{"formula": "amorphous Sb27Ge20Se53", "xc": "r2SCAN+rVV10", "remark": "a learned potential made the glass", "harmonic heat capacity (500 K) [J/(g K)]": 0.275, "harmonic heat capacity (600 K) [J/(g K)]": 0.276}
{"formula": "TiO2-ZrO2-La2O3 glass (molar ratio 54.9:35.2:9.9)", "xc": "r2SCAN+rVV10", "remark": "a learned potential made the glass", "harmonic heat capacity (100 K) [J/(g K)]": 0.195, "harmonic heat capacity (150 K) [J/(g K)]": 0.306, "harmonic heat capacity (200 K) [J/(g K)]": 0.392, "harmonic heat capacity (250 K) [J/(g K)]": 0.456, "harmonic heat capacity (300 K) [J/(g K)]": 0.503, "harmonic heat capacity (400 K) [J/(g K)]": 0.562}
{"formula": "Mo60Si40 glass", "xc": "r²SCAN", "remark": "a learned potential made the glass", "harmonic heat capacity (500 K) [J/(g K)]": 0.347, "harmonic heat capacity (600 K) [J/(g K)]": 0.351}
{"formula": "Te30Ge27Se25Ag18 glass", "xc": "r2SCAN+rVV10", "remark": "a learned potential made the glass", "harmonic heat capacity (500 K) [J/(g K)]": 0.254, "harmonic heat capacity (600 K) [J/(g K)]": 0.255}
{"formula": "amorphous Nb37La36Hf27 oxide", "xc": "r2SCAN+rVV10", "remark": "a learned potential made the glass", "harmonic heat capacity (500 K) [J/(g K)]": 0.410, "harmonic heat capacity (600 K) [J/(g K)]": 0.422}
{"formula": "Si0.38C0.38H0.24 glass (2.109 g/cc)", "xc": "r2SCAN+rVV10", "remark": "a learned potential made the glass", "harmonic heat capacity (100 K) [J/(g K)]": 0.185, "harmonic heat capacity (150 K) [J/(g K)]": 0.365, "harmonic heat capacity (200 K) [J/(g K)]": 0.542, "harmonic heat capacity (250 K) [J/(g K)]": 0.702, "harmonic heat capacity (300 K) [J/(g K)]": 0.837, "harmonic heat capacity (400 K) [J/(g K)]": 1.04}
{"formula": "Si0.11B0.39N0.27H0.23 glass (2.801 g/cc)", "xc": "r2SCAN+rVV10", "remark": "a learned potential made the glass; the glass is under strong stress", "harmonic heat capacity (100 K) [J/(g K)]": 0.142, "harmonic heat capacity (150 K) [J/(g K)]": 0.312, "harmonic heat capacity (200 K) [J/(g K)]": 0.501, "harmonic heat capacity (250 K) [J/(g K)]": 0.690, "harmonic heat capacity (300 K) [J/(g K)]": 0.867, "harmonic heat capacity (400 K) [J/(g K)]": 1.16}
{"formula": "Ta2O5-TiO2 glass (molar ratio 60:40)", "xc": "r2SCAN+rVV10", "remark": "a learned potential made the glass", "harmonic heat capacity (100 K) [J/(g K)]": 0.140, "harmonic heat capacity (150 K) [J/(g K)]": 0.209, "harmonic heat capacity (200 K) [J/(g K)]": 0.263, "harmonic heat capacity (250 K) [J/(g K)]": 0.303, "harmonic heat capacity (300 K) [J/(g K)]": 0.334, "harmonic heat capacity (400 K) [J/(g K)]": 0.374}
{"formula": "Si0.8Y0.14Mg0.06O0.75N0.75 glass", "xc": "r2SCAN+rVV10", "remark": "a learned potential made the glass", "harmonic heat capacity (100 K) [J/(g K)]": 0.201, "harmonic heat capacity (150 K) [J/(g K)]": 0.336, "harmonic heat capacity (200 K) [J/(g K)]": 0.453, "harmonic heat capacity (250 K) [J/(g K)]": 0.553, "harmonic heat capacity (300 K) [J/(g K)]": 0.636, "harmonic heat capacity (400 K) [J/(g K)]": 0.759}
{"formula": "In2O3-Al2O3-SiO2-SnO2 glass (molar ratio 27.3:16.5:28.8:27.3)", "xc": "r2SCAN+rVV10", "remark": "a learned potential made the glass", "harmonic heat capacity (100 K) [J/(g K)]": 0.179, "harmonic heat capacity (150 K) [J/(g K)]": 0.271, "harmonic heat capacity (200 K) [J/(g K)]": 0.347, "harmonic heat capacity (250 K) [J/(g K)]": 0.406, "harmonic heat capacity (300 K) [J/(g K)]": 0.451, "harmonic heat capacity (400 K) [J/(g K)]": 0.513}
{"formula": "Al2O3-TiO2-ZrO2-La2O3 glass (molar ratio 19.1:35.5:32.9:12.5)", "xc": "r2SCAN+rVV10", "remark": "a learned potential made the glass", "harmonic heat capacity (100 K) [J/(g K)]": 0.193, "harmonic heat capacity (150 K) [J/(g K)]": 0.305, "harmonic heat capacity (200 K) [J/(g K)]": 0.395, "harmonic heat capacity (250 K) [J/(g K)]": 0.463, "harmonic heat capacity (300 K) [J/(g K)]": 0.513, "harmonic heat capacity (400 K) [J/(g K)]": 0.579}
{"formula": "Al2O3-HfO2-Y2O3 glass (molar ratio 30.9:52.9:16.2)", "xc": "r2SCAN+rVV10", "remark": "a learned potential made the glass", "harmonic heat capacity (100 K) [J/(g K)]": 0.150, "harmonic heat capacity (150 K) [J/(g K)]": 0.233, "harmonic heat capacity (200 K) [J/(g K)]": 0.302, "harmonic heat capacity (250 K) [J/(g K)]": 0.355, "harmonic heat capacity (300 K) [J/(g K)]": 0.396, "harmonic heat capacity (400 K) [J/(g K)]": 0.448}
{"formula": "amorphous Zr79Hf21 oxide", "xc": "r2SCAN+rVV10", "remark": "a learned potential made the glass", "harmonic heat capacity (100 K) [J/(g K)]": 0.156, "harmonic heat capacity (150 K) [J/(g K)]": 0.244, "harmonic heat capacity (200 K) [J/(g K)]": 0.313, "harmonic heat capacity (250 K) [J/(g K)]": 0.364, "harmonic heat capacity (300 K) [J/(g K)]": 0.401, "harmonic heat capacity (400 K) [J/(g K)]": 0.447}
{"formula": "amorphous Ge17S83", "xc": "r2SCAN+rVV10", "remark": "a learned potential made the glass", "harmonic heat capacity (100 K) [J/(g K)]": 0.323, "harmonic heat capacity (150 K) [J/(g K)]": 0.423, "harmonic heat capacity (200 K) [J/(g K)]": 0.489, "harmonic heat capacity (250 K) [J/(g K)]": 0.532, "harmonic heat capacity (300 K) [J/(g K)]": 0.560, "harmonic heat capacity (400 K) [J/(g K)]": 0.592}
{"formula": "Ta2O5-HfO2 glass (molar ratio 42.9:57.1)", "xc": "r2SCAN+rVV10", "remark": "a learned potential made the glass", "harmonic heat capacity (100 K) [J/(g K)]": 0.122, "harmonic heat capacity (150 K) [J/(g K)]": 0.179, "harmonic heat capacity (200 K) [J/(g K)]": 0.224, "harmonic heat capacity (250 K) [J/(g K)]": 0.257, "harmonic heat capacity (300 K) [J/(g K)]": 0.282, "harmonic heat capacity (400 K) [J/(g K)]": 0.316}
{"formula": "Te64Se31Ge5 glass", "xc": "r2SCAN+rVV10", "remark": "a learned potential made the glass", "harmonic heat capacity (100 K) [J/(g K)]": 0.184, "harmonic heat capacity (150 K) [J/(g K)]": 0.205, "harmonic heat capacity (200 K) [J/(g K)]": 0.214, "harmonic heat capacity (250 K) [J/(g K)]": 0.218, "harmonic heat capacity (300 K) [J/(g K)]": 0.221, "harmonic heat capacity (400 K) [J/(g K)]": 0.224}
{"formula": "amorphous Ge34Si31Se35", "xc": "r2SCAN+rVV10", "remark": "a learned potential made the glass", "harmonic heat capacity (100 K) [J/(g K)]": 0.226, "harmonic heat capacity (150 K) [J/(g K)]": 0.290, "harmonic heat capacity (200 K) [J/(g K)]": 0.329, "harmonic heat capacity (250 K) [J/(g K)]": 0.352, "harmonic heat capacity (300 K) [J/(g K)]": 0.367, "harmonic heat capacity (400 K) [J/(g K)]": 0.384}
{"formula": "Si0.5B0.22Mg0.18Al0.1O1.21N0.3 glass", "xc": "r2SCAN+rVV10", "remark": "a learned potential made the glass", "harmonic heat capacity (100 K) [J/(g K)]": 0.261, "harmonic heat capacity (150 K) [J/(g K)]": 0.427, "harmonic heat capacity (200 K) [J/(g K)]": 0.569, "harmonic heat capacity (250 K) [J/(g K)]": 0.688, "harmonic heat capacity (300 K) [J/(g K)]": 0.788, "harmonic heat capacity (400 K) [J/(g K)]": 0.937}
{"formula": "Zn0.64Sn0.31In0.05O1.335 glass", "xc": "r2SCAN+rVV10", "remark": "a learned potential made the glass", "harmonic heat capacity (100 K) [J/(g K)]": 0.199, "harmonic heat capacity (150 K) [J/(g K)]": 0.286, "harmonic heat capacity (200 K) [J/(g K)]": 0.352, "harmonic heat capacity (250 K) [J/(g K)]": 0.400, "harmonic heat capacity (300 K) [J/(g K)]": 0.434, "harmonic heat capacity (400 K) [J/(g K)]": 0.477}
{"formula": "Zr0.77Al0.23O1.19N0.46 glass", "xc": "r2SCAN+rVV10", "remark": "a learned potential made the glass", "harmonic heat capacity (500 K) [J/(g K)]": 0.572, "harmonic heat capacity (600 K) [J/(g K)]": 0.593}
{"formula": "B0.54Al0.28Mg0.13Si0.05O0.97N0.32 glass", "xc": "r2SCAN+rVV10", "remark": "a learned potential made the glass", "harmonic heat capacity (100 K) [J/(g K)]": 0.268, "harmonic heat capacity (150 K) [J/(g K)]": 0.442, "harmonic heat capacity (200 K) [J/(g K)]": 0.597, "harmonic heat capacity (250 K) [J/(g K)]": 0.730, "harmonic heat capacity (300 K) [J/(g K)]": 0.843, "harmonic heat capacity (400 K) [J/(g K)]": 1.02}
{"formula": "Si0.66Ca0.34O0.53N0.76 glass", "xc": "r2SCAN+rVV10", "remark": "a learned potential made the glass", "harmonic heat capacity (100 K) [J/(g K)]": 0.240, "harmonic heat capacity (150 K) [J/(g K)]": 0.390, "harmonic heat capacity (200 K) [J/(g K)]": 0.515, "harmonic heat capacity (250 K) [J/(g K)]": 0.618, "harmonic heat capacity (300 K) [J/(g K)]": 0.703, "harmonic heat capacity (400 K) [J/(g K)]": 0.826}
{"formula": "Nb2O5-WO3-SiO2 glass (molar ratio 50.4:36.1:13.5)", "xc": "r2SCAN+rVV10", "remark": "a learned potential made the glass; the cells have voids", "harmonic heat capacity (500 K) [J/(g K)]": 0.514, "harmonic heat capacity (600 K) [J/(g K)]": 0.534}
{"formula": "glassy Co62P24Y8Si6", "xc": "r²SCAN", "remark": "a learned potential made the glass", "harmonic heat capacity (100 K) [J/(g K)]": 0.221, "harmonic heat capacity (150 K) [J/(g K)]": 0.313, "harmonic heat capacity (200 K) [J/(g K)]": 0.367, "harmonic heat capacity (250 K) [J/(g K)]": 0.398, "harmonic heat capacity (300 K) [J/(g K)]": 0.418, "harmonic heat capacity (400 K) [J/(g K)]": 0.440}
{"formula": "Si0.72N0.05H0.23 glass (2.150 g/cc)", "xc": "r2SCAN+rVV10", "remark": "a learned potential made the glass", "harmonic heat capacity (500 K) [J/(g K)]": 0.968, "harmonic heat capacity (600 K) [J/(g K)]": 1.01}
{"formula": "Se68Ga27Ge5 glass", "xc": "r2SCAN+rVV10", "remark": "a learned potential made the glass", "harmonic heat capacity (100 K) [J/(g K)]": 0.222, "harmonic heat capacity (150 K) [J/(g K)]": 0.268, "harmonic heat capacity (200 K) [J/(g K)]": 0.291, "harmonic heat capacity (250 K) [J/(g K)]": 0.303, "harmonic heat capacity (300 K) [J/(g K)]": 0.310, "harmonic heat capacity (400 K) [J/(g K)]": 0.317}
{"formula": "TiO2-doped TeO2 glass (22 mol% TiO2)", "xc": "r2SCAN+rVV10", "remark": "a learned potential made the glass", "harmonic heat capacity (500 K) [J/(g K)]": 0.473, "harmonic heat capacity (600 K) [J/(g K)]": 0.488}
{"formula": "Al2O3-SiO2-La2O3 glass (molar ratio 27.6:50.7:21.6)", "xc": "r2SCAN+rVV10", "remark": "a learned potential made the glass", "harmonic heat capacity (500 K) [J/(g K)]": 0.646, "harmonic heat capacity (600 K) [J/(g K)]": 0.678}
{"formula": "Te71Se18Ge11 glass", "xc": "r2SCAN+rVV10", "remark": "a learned potential made the glass", "harmonic heat capacity (100 K) [J/(g K)]": 0.178, "harmonic heat capacity (150 K) [J/(g K)]": 0.199, "harmonic heat capacity (200 K) [J/(g K)]": 0.207, "harmonic heat capacity (250 K) [J/(g K)]": 0.212, "harmonic heat capacity (300 K) [J/(g K)]": 0.215, "harmonic heat capacity (400 K) [J/(g K)]": 0.217}
{"formula": "amorphous Si48B30Al14Sr8 oxide", "xc": "r2SCAN+rVV10", "remark": "a learned potential made the glass", "harmonic heat capacity (500 K) [J/(g K)]": 0.949, "harmonic heat capacity (600 K) [J/(g K)]": 1.01}
{"formula": "amorphous Ag5Se95", "xc": "r2SCAN+rVV10", "remark": "a learned potential made the glass", "harmonic heat capacity (100 K) [J/(g K)]": 0.231, "harmonic heat capacity (150 K) [J/(g K)]": 0.267, "harmonic heat capacity (200 K) [J/(g K)]": 0.283, "harmonic heat capacity (250 K) [J/(g K)]": 0.292, "harmonic heat capacity (300 K) [J/(g K)]": 0.297, "harmonic heat capacity (400 K) [J/(g K)]": 0.303}
{"formula": "C39N30Si31 glass (3.157 g/cc)", "xc": "r2SCAN+rVV10", "remark": "a learned potential made the glass", "harmonic heat capacity (100 K) [J/(g K)]": 0.136, "harmonic heat capacity (150 K) [J/(g K)]": 0.285, "harmonic heat capacity (200 K) [J/(g K)]": 0.434, "harmonic heat capacity (250 K) [J/(g K)]": 0.571, "harmonic heat capacity (300 K) [J/(g K)]": 0.692, "harmonic heat capacity (400 K) [J/(g K)]": 0.884}